Calculated properties

Formula & Case & Method & Remark & Initial-state energy relative to the isolated neutral site and gas-phase H$_2$ [eV] & Transition-state energy, E$_{TS}$, with the bare neutral site and H$_2$ in the gas phase as the energy zero [eV] & Energy of the final state with respect to the neutral site plus free H$_2$ [eV] \\
\hline
an O vacancy near the interface of amorphous Al2O3 on amorphous InGaZnO4 & 1.4 Å into the amorphous Al2O3 from interface 2, total charge 0, reaction: the O vacancy + H2 → 2 H on its cations & HISS & one path at one site in one model; not checked against measurements & 0.30 & 1.70 & -0.54 \\
oxygen vacancy near the a-HfO$_2$/a-Al$_2$O$_3$ interface & 5.0 Å into the amorphous Al2O3 from interface 1, total charge 0, reaction: the O vacancy + H2 → 2 H on its cations & r²SCAN & one path at one site in one model; may include a change elsewhere in the stack; not checked against measurements & 2.78 & 3.30 & -0.38 \\